Calculated properties

BaSr3O4 (Cmmm), (130) surface, ending in half a plane of BaSr over O
functional: r2SCAN meta-GGA
isotropic surface stress f (tensile positive): 0.6 N/m

PtSnTe(010) (Pca2_1), top layer Te, then Pt
functional: r2SCAN meta-GGA
isotropic surface stress f (tensile positive): 0.2 N/m

Rb3Sb2Br9 (P-3m1), (10-12) surface, ending in half a plane of Br over Sb
functional: r²SCAN+rVV10
isotropic surface stress f (tensile positive): 0.0 N/m

PdS3Si(100) (C2/m), top layer S, then S and Pd
functional: r²SCAN+rVV10
isotropic surface stress f (tensile positive): 0.0 N/m

α-vanadium hemicarbide(001), top layer V, then C
functional: r2SCAN meta-GGA
isotropic surface stress f (tensile positive): 3.2 N/m

HgMgSSe(11-20) (R3m), top layer HgMgSSe, then HgMgSSe
functional: r²SCAN+rVV10
isotropic surface stress f (tensile positive): 0.4 N/m

Al3N2Sc9(0001) (P-3m1), top layer Sc3Al, then N, Sc3Al and N
functional: r2SCAN meta-GGA
isotropic surface stress f (tensile positive): 1.2 N/m

LaRh (Cmcm), (001) surface, ending in half a plane of LaRh over LaRh
functional: r2SCAN meta-GGA
isotropic surface stress f (tensile positive): 0.7 N/m

CdSeTe4Zn4(100) (Imm2), top layer CdSeTe4Zn4, then CdSeTe4Zn4
functional: r²SCAN+rVV10
isotropic surface stress f (tensile positive): 0.3 N/m

Bi3(TeO6)(BO3) (P63), (10-10) surface, ending in 2 O over O
functional: r2SCAN meta-GGA
isotropic surface stress f (tensile positive): 0.2 N/m

In2S2Se(110) (I4_1md), top layer In, then a half-occupied layer of S and Se
functional: r²SCAN+rVV10
isotropic surface stress f (tensile positive): 0.0 N/m

AgCaGe2O6(110) (C2/c), top layer O, then Ca
functional: r2SCAN meta-GGA
isotropic surface stress f (tensile positive): 0.9 N/m

InLa2Pd4Sn3(112) (P-4m2), top layer PdSn, then La2Pd2InSn
functional: r2SCAN meta-GGA
isotropic surface stress f (tensile positive): 0.2 N/m

NbSb2 (niobium diantimonide) (C2/m), (001) facet, top layer Sb, then Nb
functional: r2SCAN meta-GGA
isotropic surface stress f (tensile positive): 2.6 N/m

B3Ir4Zn(010) (Pmmm), top layer a half-occupied layer of Ir2B, then Ir2ZnB2
functional: r2SCAN meta-GGA
isotropic surface stress f (tensile positive): 0.0 N/m

Ba3S5Zr(110) (I4/mcm), top layer a half-occupied layer of Ba2S2, then BaS2
functional: r²SCAN+rVV10
isotropic surface stress f (tensile positive): -0.1 N/m

B2FeTa2(201) (P4/mbm), top layer B, then Ta
functional: r2SCAN meta-GGA
isotropic surface stress f (tensile positive): 3.7 N/m

Gd2Tl (P63/mmc), (0001) surface, ending in half a plane of Gd over GdTl
functional: r2SCAN meta-GGA
isotropic surface stress f (tensile positive): 0.7 N/m

SbSe3Sn(101) (P2_1/m), top layer Sb, then Se
functional: r²SCAN+rVV10
isotropic surface stress f (tensile positive): 0.5 N/m

orthorhombic strontium digermanide(101), top layer SrGe2, then Ge
functional: r2SCAN meta-GGA
isotropic surface stress f (tensile positive): 0.4 N/m

RhSi3Y2(10-10) (P6_3/mmc), top layer a half-occupied layer of Y, then Y
functional: r2SCAN meta-GGA
isotropic surface stress f (tensile positive): 0.8 N/m

Ba2S4Sn(10-1) (P2_1/c), top layer 2 S, then S
functional: r²SCAN+rVV10
isotropic surface stress f (tensile positive): 0.6 N/m

As4Ba3Si2(11-1) (C2/c), top layer Ba, then As
functional: r²SCAN+rVV10
isotropic surface stress f (tensile positive): 0.4 N/m

O11PW3(011) (P2_12_12_1), top layer WO (out of WO2), then O (out of WO2) and OP
functional: r2SCAN meta-GGA
isotropic surface stress f (tensile positive): -1.4 N/m